Simulation summary

defect complex V_O + 2 F near the heterointerface of an amorphous SiO₂ film on amorphous InGaZnO₄, distance from interface 1 into the amorphous InGaZnO₄: 0.8 Å / DFT-HSE06 (remark: one site in one model; a lower structure may be missing; includes a wider rearrangement of the stack; not checked against measurements) / binding energy, positive = bound, referenced to 2 separate F interstitial atoms 3.8 Å into the amorphous SiO₂, at E_F = E_V(a-InGaZnO₄) 6.01 eV